DFT results

formula; case; method; Einstein frequency along the stiffest axis (all other atoms fixed) [1/cm]; second-highest vibrational wavenumber from the single-atom partial Hessian (all other atoms frozen) [1/cm]; single-atom vibrational frequency in the softest direction with all other atoms frozen [1/cm]
2H-AlN; vacancy–silicon defect pair (v_Al–Si_Al), charge 0, C1 symmetry, atom: the defect's Si, with 4 N as neighbours; r2SCAN; 629; 525; 515
4H-SiC; phosphorus–gallium defect pair (P_C–Ga_Si), 4H polytype, charge 0, Cs symmetry, atom: the defect's P, with 3 Si and 1 Ga as neighbours; r2SCAN; 496; 490; 467